DFT results

In4Se3S (P3m1)
functional: PET-OMAD-S+D3(BJ) (machine-learned potential)
elastic constant C44: 12.26 GPa
Poisson's ratio (Hill average): 0.294

In2Al2PSb3 (R3m)
functional: PET-OMAD-S (machine-learned potential)
elastic constant C44: 19.55 GPa
Poisson's ratio (Hill average): 0.310
Vickers hardness (empirical estimate): 3.285 GPa
longitudinal speed of sound in a polycrystal: 4.051 km/s
transverse speed of sound in a polycrystal: 2.124 km/s
elastic Debye temperature: 229.5 K